transition-state theory on optB88-vdW//r2SCAN+rVV10 (no better than guessing on published processes) run on bare TiN(100) versus amorphous Al2O3 with 7.2 OH per nm², initial uptake of bis(ethylbenzene)molybdenum with no inhibitor, precursor at 10 Pa (remark: r2SCAN+rVV10 missed its lab check on sticking probabilities; first steps on ideal surfaces, not a film's selectivity; one patch of a glass that a learned potential made; the limits are for a further step that takes 1 s or no time; the slab has a lower form; this approach missed its lab check on selectivity; uptake on Al2O3 may be too low; uptake on TiN(100) may be too high) finished: lower-bound estimate of the decadic logarithm of the uptake-rate ratio of TiN(100) to Al2O3 at 150 °C = -3.6, lower-bound estimate of the decadic logarithm of the uptake-rate ratio of TiN(100) to Al2O3 at 250 °C = 2.6, lower-bound estimate of the decadic logarithm of the uptake-rate ratio of TiN(100) to Al2O3 at 350 °C = 2.3, upper bound on log10(r_TiN(100)/r_Al2O3) at 150 °C = 7.0, upper bound on log10(r_TiN(100)/r_Al2O3) at 250 °C = 5.4, upper bound on log10(r_TiN(100)/r_Al2O3) at 350 °C = 6.8